DFT results

Compound & Space group & System & Method & Remark & Result & observed \\
\hline
Fe5Ge2B & I4/mcm, #140 & - & DFT (r2SCAN) & - & computed band gap 0.00 eV & - \\
Co2Pt9 & P-3m1, #164 & - & DFT (r2SCAN) & - & largest atomic moment 2.22 μB; magnetisation 0.00 T; size of the spin polarisation at Fermi level 0.00 %; lead of parallel spins over the best other order -8 meV per magnetic atom & - \\
InGaTa4Te4 & C2/m, #12 & - & DFT (r2SCAN) & - & net moment 0.00 μB per atom & - \\
ZnSn2O5 & Cmcm, #63 & - & hybrid DFT (HSE06) & - & computed band gap 2.81 eV & - \\
Y4PoTe5 & Fdd2, #43 & - & r2SCAN+rVV10 & - & volume 35.0 Å³ per atom & - \\
yttrium thiophosphate & I4_1/acd, #142 & - & r2SCAN+rVV10 & - & net moment 0.00 μB per atom & - \\
Sc6Ti20IrN27 & Fm-3m, #225 & - & DFT (r2SCAN) & - & volume 9.9 Å³ per atom & - \\
Co2NiPt3 & C2/m, #12 & - & DFT (r2SCAN) & - & volume 13.4 Å³ per atom & - \\
Na2NbIO7 & Imma, #74 & - & hybrid DFT (HSE06) & - & computed least direct gap 4.22 eV & - \\
La3PdGa & Cmmm, #65 & - & DFT (r2SCAN) & - & energy of formation -0.58 eV per atom & - \\
Hf4Ta2C5 & C2/m, #12 & - & DFT (r2SCAN) & - & density 13.17 g/cm³; energy above competing phases 25 meV/atom; cohesive energy 8.18 eV/atom; states at Fermi level 0.25 per eV per atom & - \\
Ni7Ga4Si3 & R3, #146 & - & DFT (r2SCAN) & - & volume 11.5 Å³ per atom & - \\
wadsleyite (Mg2SiO4) & Imma & gap: HSE06, wavelength: 589, thickness: 500 & an independent-particle absorption spectrum (r2SCAN, shifted to HSE06's gap) & - & computed height of the onset of absorption above the band gap 0.19 eV; refractive index at 589 nm 1.67; birefringence at 589 nm 0.010 & refractive index 1.702 (β, polycrystal, at 589 nm, mean index, very fine-grained pseudo-isotropic sample); Mg2SiO4 (forsterite, Pnma): size of the birefringence 0.035 (at 589 nm, gamma minus alpha) \\
AlF4 & I4_1/amd, #141 & (100) face & DFT (r2SCAN) & may be polar & surface energy 0.90 J/m² & - \\
LuAlTe3 & Pnma, #62 & - & HSE06+D3 & - & computed band gap 1.71 eV & - \\
AgInSn2Se2S4 & I4_1/amd, #141 & (001) face & DFT (r2SCAN) & - & surface energy 0.27 J/m² & - \\
EuZr3C2N2 & R-3m & - & DFT (r2SCAN) & the magnetic order is undecided & largest atomic moment 6.41 μB; magnetisation 0.00 T; size of the spin polarisation at Fermi level 0.00 %; lead of parallel spins over the best other order -3 meV per magnetic atom & - \\
GaGeIr2O8 & Immm, #71 & - & DFT (r2SCAN) & - & bulk modulus 255 GPa & - \\
TeClF5 & P1 & (102) surface & r2SCAN+rVV10 & - & surface energy 0.14 J/m² & - \\
ZrSe & P4/nmm, #129 & - & DFT (r2SCAN) & - & energy of formation -1.40 eV per atom & - \\
CaY3CuAu3Si4 & P-6m2, #187 & - & DFT (r2SCAN) & - & energy of formation -0.80 eV per atom & - \\
silicon(IV) sulfide & P-3c1, #165 & - & r2SCAN+D4 & - & computed band gap 1.77 eV & - \\
ordered Sc0.25Al0.75N & Cm, #8 & - & hybrid DFT (HSE06) & - & computed band gap 5.05 eV & - \\
Cd3BeO4 & P-43n, #218 & - & G0W0 from r2SCAN (with r2SCAN's spin-orbit coupling added) & - & computed least direct gap by G0W0 with spin-orbit coupling 1.54 eV; computed excess of the least direct gap over the band gap by G0W0 with spin-orbit coupling 0.02 eV & - \\
SrCu7W8O32 & C2, #5 & - & r2SCAN+U & the magnetic order is undecided & largest atomic moment 0.76 μB; magnetisation 0.02 T; lead of parallel spins over the best other order -4 meV per magnetic atom & - \\
OsIr3 & P63/mmc & (0001) surface & DFT (r2SCAN) & - & work function 5.54 eV & - \\
stannic selenide & C2/m, #12 & - & r2SCAN+rVV10 & - & density 5.83 g/cm³; energy above competing phases 27 meV/atom; cohesive energy 3.37 eV/atom & SnSe2 (P-3m1): cohesive energy 3.03 eV per atom (heats of formation); SnSe2 (trigonal, P-3m1): density 6.01 g/cm³ \\
germanium(II) selenide & Pnma, #62 & - & r2SCAN+rVV10 & - & energy of formation -0.24 eV per atom & - \\
NaLiCuPO4 & P6_2, #171 & - & hybrid DFT (HSE06) & - & computed band gap 4.42 eV & - \\
CaNiSb & Pnma, #62 & - & DFT (r2SCAN) & - & net moment 0.00 μB per atom & - \\
TcHg7GeAs6P6 & R3 & (0001) surface & r2SCAN+rVV10 & - & surface energy 0.24 J/m² & - \\
Ba2PtScO3 & P4/nmm, #129 & (201) face & DFT (r2SCAN) & - & surface energy 0.57 J/m² & - \\